Task: estimate the HSE06 hybrid DFT result for Ba2Pt3CuSn4 [P-4m2] (+3% uniaxial strain along [001]).
Answer: computed energy band gap 0.00 eV

Task: estimate the rev-vdW-DF2 result for Pb3CdSe4 (lead cadmium selenide) [Amm2, No. 38] (remark: doubtful).
Answer: extinction coefficient k at 589 nm 2.219

Task: estimate the GGA-PBEsol result for FeCu2 [Fmmm] (-0.75% biaxial strain in the (001) plane) (remark: not the ground state).
Answer: near-Fermi-level density of states (DOS, window half-width ≈ 0.4 eV) 1.263 states/eV per atom, maximum spin magnetic moment on a single atom 2.004 μB, strain energy Es 0.557 meV atom⁻¹ and mean in-plane stress (negative in compression) -1.157 GPa

Task: estimate the GW (G0W0@r²SCAN) result for Ba2Bi2O7 [C2/m] (-3.6% biaxial strain in the (010) plane).
Answer: computed minimum direct band gap 3.181 eV

Task: estimate the r2SCAN meta-GGA result for LiNbO3-type MgTiO3 [R3c] (+1% biaxial strain in the (0001) plane) (remark: doubtful).
Answer: electron band mass 1.96 m₀

Q: What does evGW0@PBEsol give for Cs3K2AgSb2 (cesium potassium silver antimonide) [R-3m, No. 166] (-3.6% biaxial strain in the (10-10) plane, other dimensions held)?
A: The computed energy band gap is 2.15 eV.

Q: What does SevenNet-l3i5 (machine-learned potential) give for La3SO3 [R-3, No. 148]?
A: The compression modulus is 77 GPa.

Q: What does GGA-PBEsol give for Fe3IrSi4 (iron iridium silicide) [R3, No. 146]?
A: The polycrystalline transverse sound velocity is 3.599 km/s and the Debye temperature from elastic wave velocities is 531.2 K.